Calculations on a surface Zn atom (bonded to 4 O; 1.3 Å below the adsorbate-free surface's top heavy atom; one of 2 alike) beside intact adsorbed H2O2 on hydroxylated (0001) surface of wurtzite ZnO with 5.6 bridging OH groups per nm² (coverage 0.92 per nm²) with r2SCAN ΔSCF on r2SCAN+rVV10 geometries (remark: the slab has an unscreened polarization field; the slab's own field lowers the top's lines by roughly 0.2 eV against the substrate's; its calibration, in a metal, may not carry over; at best metastable, as a reacted form is lower; a bond of the surface opens) yield a BE(Zn 2p3/2) relative to E_vac of the surface prior to adsorption (single-line experimental calibration) of 1024.69 eV.